First-principles data

Crystal; Space group; System; Functional; Remark; Binding energy (positive if they attract) [eV]
Mo; Im-3m; Si-O pair (Si on Mo's site and interstitial O), 108-site supercell, 1.73 Å apart, sharing no host neighbours, O beside 5 Mo; RPBE on rescaled r2SCAN geometries; "not checked against measurements; the interaction reaches far, so further shells and periodic images may matter"; 0.791